* YCuAl (P$\bar{6}$2m, no. 189), neutral aluminum vacancy (VAl), 27-site supercell, all Δμ = 0 relative to the elemental phases: r2SCAN+rVV10 formation energy 2.26 eV